{"compound": "Hf2 Te5", "space_group": "P2_1/m", "method": "r2SCAN+rVV10", "net magnetization [μ_B/atom]": 0.00}
{"compound": "Mn2CoIrSi2", "space_group": "Pmn21", "method": "r2SCAN", "net magnetization [μ_B/atom]": 1.32}
{"compound": "Al4 Co4 Ge3 Mg4 Mn1 O24", "space_group": "R-3", "method": "r2SCAN", "net magnetization [μ_B/atom]": 0.00}
{"compound": "Li7 Nb2 O8", "space_group": "P-1", "method": "r2SCAN", "net magnetization [μ_B/atom]": 0.00}
{"compound": "Cu2PtRuO5", "space_group": "P2/m", "method": "r2SCAN", "net magnetization [μ_B/atom]": 0.06}
{"compound": "Bi2 O5 Sn2", "space_group": "R-3m", "method": "r2SCAN+rVV10", "net magnetization [μ_B/atom]": 0.00}
{"compound": "ordered Rb0.5Li0.5C", "space_group": "P4/nmm", "method": "r2SCAN", "net magnetization [μ_B/atom]": 0.00}
{"compound": "Ba2 Mn2 O5", "space_group": "C2", "method": "r2SCAN", "net magnetization [μ_B/atom]": 0.00}
{"compound": "Ca9Nb7O24", "space_group": "R-3", "method": "PBEsol", "net magnetization [μ_B/atom]": 0.00}
{"compound": "B5 Be1 Ce1 Fe2", "space_group": "Imm2", "method": "r2SCAN", "net magnetization [μ_B/atom]": 0.00}
{"compound": "SrPtH3", "space_group": "Pm-3m", "method": "r2SCAN", "net magnetization [μ_B/atom]": 0.00}
{"compound": "Co1 Ga1 Sb2", "space_group": "Cmcm", "method": "r2SCAN+rVV10", "remark": "the magnetic order is undecided", "net magnetization [μ_B/atom]": 0.21}
{"compound": "O5 Sc2 Se1 Sr3", "space_group": "P4/mmm", "method": "r2SCAN", "net magnetization [μ_B/atom]": 0.00}
{"compound": "Co4 K1 Na2 O20 Tl5 W4", "space_group": "P1", "method": "r2SCAN+U", "net magnetization [μ_B/atom]": 0.00}
{"compound": "Ga1 O2 Y1", "space_group": "P3m1", "method": "r2SCAN", "net magnetization [μ_B/atom]": 0.00}
{"compound": "BaY3InSi2", "space_group": "Pmmn", "method": "PBEsol", "net magnetization [μ_B/atom]": 0.00}